Computed values

According to RPA, beta-sodium ferrite (at the r2SCAN+U geometry) has a cohesion energy of 4.33 eV atom⁻¹. At the RPA level, L12 YPd3 in Pm-3m (on the r2SCAN structure) shows a cohesion energy of 4.66 eV atom⁻¹. At the r²SCAN+rVV10 level, LaVI5O16 in P2_1/c, No. 14 shows a cohesion energy of 3.79 eV atom⁻¹. According to r²SCAN+rVV10, Heusler Fe2VSn has a cohesion energy of 4.55 eV atom⁻¹. According to r²SCAN+rVV10, LaVO4 in P21/c has a cohesion energy of 6.74 eV atom⁻¹. When UO2 (Fm-3m) is measured, the cohesive energy is 7.303 eV per atom (heats of formation). At the r²SCAN+rVV10 level, fluorite uranium dioxide shows a cohesion energy of 7.59 eV atom⁻¹. At the r²SCAN+rVV10 level, La4FeSb2Se10 in Pbcm, No. 57 shows a cohesion energy of 4.72 eV atom⁻¹. At the DFT (r2SCAN) level, Ca2N in R-3m shows a cohesion energy of 3.88 eV atom⁻¹. According to r²SCAN+rVV10, farringtonite magnesium phosphate has a cohesion energy of 5.61 eV atom⁻¹. When CrN (Fm-3m) is measured, the cohesive energy is 5.14 eV per atom (NaCl type). At the r²SCAN+rVV10 level, rock salt chromium nitride in Fm-3m, No. 225 shows a cohesion energy of 5.20 eV atom⁻¹. At the DFT (r2SCAN) level, ilmenite (iron(II) titanate) shows a cohesion energy of 6.11 eV atom⁻¹. According to DFT (r2SCAN), BiVO2(SeO3)2 in P2_1/c, No. 14 has a cohesion energy of 4.30 eV atom⁻¹. As measured, AgI (phase not stated) has a cohesive energy of 108.5 kcal/mol (298 K). According to r²SCAN+rVV10, β-silver iodide has a cohesion energy of 2.56 eV atom⁻¹. According to diffusion Monte Carlo, strontianite (strontium carbonate) in Pnma, No. 62 (geometry: r2SCAN) has a cohesion energy of 6.00 eV atom⁻¹. According to r²SCAN+rVV10, hexagonal tantalum disilicide has a cohesion energy of 6.48 eV atom⁻¹. According to DFT (r2SCAN), Rh2VSn in I4/mmm, No. 139 has a cohesion energy of 5.16 eV atom⁻¹. At the RPA level, full-Heusler Ni2TiIn (geometry: r2SCAN) shows a cohesion energy of 4.26 eV atom⁻¹. Experiment gives TiBr4 (Pa-3) a cohesive energy of 3.13 eV per atom (heats of formation). At the r²SCAN+rVV10 level, titanium tetrabromide in Pa-3, No. 205 shows a cohesion energy of 3.50 eV atom⁻¹. At the DFT (r2SCAN) level, BaH2 in Pnma shows a cohesion energy of 2.87 eV atom⁻¹. According to r²SCAN+rVV10, Ba3GeS5 in Pnma has a cohesion energy of 4.81 eV atom⁻¹. According to DFT (r2SCAN), CsCdInTe3 in C2/c, No. 15 has a cohesion energy of 2.65 eV atom⁻¹. At the r²SCAN+rVV10 level, alpha-BeH2 in Ibam shows a cohesion energy of 2.95 eV atom⁻¹. According to DFT (r2SCAN), tetragonal thallium indium ditelluride in I4/mcm, No. 140 has a cohesion energy of 2.75 eV atom⁻¹. In experiments on GaP (F-43m), the cohesive energy is 167 kcal/mol (atomization energy per formula unit). According to DFT (r2SCAN), zinc blende gallium phosphide has a cohesion energy of 3.64 eV atom⁻¹.